{"formula": "Ta₃HfC₂As₂", "sg": "P3m1", "case": "(11-20) facet, film thickness 8.3 Å", "xc": "DFT-PBEsol", "workfunction [eV]": 4.17}
{"formula": "L12 PtNi3", "sg": "Pm-3m", "case": "(111) surface, 4.2 Å film", "xc": "PBEsol+SOC", "workfunction [eV]": 5.31}
{"formula": "Al₄Ga₂Ba", "sg": "Cmmm", "case": "(100) facet, film thickness 9.0 Å", "xc": "vdW-DF2", "workfunction [eV]": 3.39}
{"formula": "Pd₂PtTe₃Se₃", "sg": "R3", "case": "two-dimensional crystal, 3L", "xc": "HSE06+D3(BJ)", "remark": "doubtful: this k-mesh is coarse for a metal", "workfunction [eV]": 4.49}
{"formula": "Rh₃MnSc₂", "sg": "Cmmm", "case": "(010) facet, film thickness 19.7 Å", "xc": "DFT-PBEsol", "workfunction [eV]": 4.11}
{"formula": "ScCoFeGe2", "sg": "I-4m2", "case": "(100) surface, 3.9 Å film", "xc": "DFT-PBEsol", "workfunction [eV]": 4.37}
{"formula": "Sn₂GaIn₆", "sg": "C2/m", "case": "(100) facet, film thickness 6.2 Å", "xc": "DFT (r2SCAN)", "workfunction [eV]": 4.22}
{"formula": "Rh₆Ca₂B", "sg": "Fm-3m", "case": "(111) facet, film thickness 9.3 Å", "xc": "hybrid DFT (HSE06)", "workfunction [eV]": 3.84}
{"formula": "Al₂Ag₄Mg", "sg": "R-3m", "case": "(0001) facet, film thickness 13.9 Å", "xc": "v2-sregTM", "workfunction [eV]": 3.91}
{"formula": "Rh₃Ru", "sg": "I4/mmm", "case": "(100) facet, film thickness 9.4 Å", "xc": "hybrid DFT (HSE06)", "workfunction [eV]": 5.12}
{"formula": "GaRhLa", "sg": "P-62m", "case": "(10-10) facet, film thickness 6.1 Å", "xc": "DFT (r2SCAN)", "workfunction [eV]": 2.60}
{"formula": "Ag₂ScY₃", "sg": "P4/mmm", "case": "(110) facet, film thickness 10.0 Å", "xc": "DFT (r2SCAN)", "workfunction [eV]": 3.11}
{"formula": "Mn₂BaGe₂", "sg": "I4/mmm", "case": "(101) facet, film thickness 11.5 Å", "xc": "hybrid DFT (HSE06)", "remark": "doubtful", "workfunction [eV]": 4.10}
{"formula": "MoTa₂S₅Se", "case": "neutral selenium vacancy defect (Vac_Se) in a sheet, supercell of 36 atoms", "xc": "hybrid DFT (HSE06)", "remark": "doubtful", "workfunction [eV]": 5.80}
{"formula": "Ti6RhNi5", "sg": "C2/m", "case": "(100) surface, 6.4 Å film", "xc": "DFT-PBEsol", "workfunction [eV]": 4.03}
{"formula": "GaAuZr", "case": "film, in (11-20) orientation,, ~9 Å thick, outermost Au replaced by Ag", "xc": "DFT-PBEsol", "workfunction [eV]": 4.45}
{"formula": "Mo₅V₄", "sg": "C2/m", "case": "(110) facet, film thickness 7.4 Å", "xc": "DFT (r2SCAN)", "workfunction [eV]": 4.02}
{"formula": "CuZrLa", "sg": "Cmcm", "case": "(001) facet, film thickness 12.3 Å", "xc": "DFT-PBEsol", "workfunction [eV]": 3.52}
{"formula": "Rh₃MnZr₄", "sg": "P4/mmm", "case": "(110) facet, film thickness 4.6 Å", "xc": "r2SCAN+rVV10", "workfunction [eV]": 3.75}
{"formula": "Al₄Ag₅", "sg": "I4/mmm", "case": "(110) facet, film thickness 12.3 Å", "xc": "vdW-DF-cx", "workfunction [eV]": 4.29}
{"formula": "YRu2Ge2", "sg": "I4/mmm", "case": "(100) surface, 6.3 Å film", "xc": "DFT (r2SCAN)", "workfunction [eV]": 4.36}
{"formula": "HfVGa", "sg": "P4/nmm", "case": "(100) surface, 9.2 Å film", "xc": "r2SCAN-L", "workfunction [eV]": 3.92}
{"formula": "CaCo2Si2", "case": "(100) film, about 10 Å thick, with Ni for the outermost Co", "xc": "DFT-PBEsol", "workfunction [eV]": 4.08}
{"formula": "Cr₇Nb₆", "sg": "R-3m", "case": "(10-11) facet, film thickness 8.3 Å", "xc": "HISS", "workfunction [eV]": 3.85}
{"formula": "Ni₂Ru₂Mo", "sg": "I4mm", "case": "(110) facet, film thickness 7.4 Å", "xc": "HISS", "workfunction [eV]": 4.67}
{"formula": "Cu2MoBr6", "sg": "R-3", "case": "sheet, 1 layer", "xc": "PBEsol+SOC", "workfunction [eV]": 5.63}
{"formula": "OsAl2", "sg": "I4/mmm", "case": "(001) surface, 8.3 Å film", "xc": "HSE12", "remark": "doubtful", "workfunction [eV]": 2.60}
{"formula": "In₃Pd₂Mg₂", "sg": "C2/m", "case": "(100) facet, film thickness 4.6 Å", "xc": "DFT-PBEsol", "workfunction [eV]": 3.99}
{"formula": "Zr₂Mg₃", "sg": "R-3m", "case": "(10-11) facet, film thickness 11.0 Å", "xc": "r2SCAN+SOC", "workfunction [eV]": 3.72}
{"formula": "La6Co2Ni", "sg": "P-31m", "case": "(11-20) surface, 10.3 Å film", "xc": "mBEEF", "workfunction [eV]": 2.60}
{"formula": "fluorite-type PtSn2", "sg": "Fm-3m", "case": "(311) surface, 3.9 Å film", "xc": "hybrid DFT (HSE06)", "workfunction [eV]": 4.26}
{"formula": "Mg4CuZn", "sg": "I422", "case": "(100) surface, 16.4 Å film", "xc": "mBEEF", "workfunction [eV]": 3.61}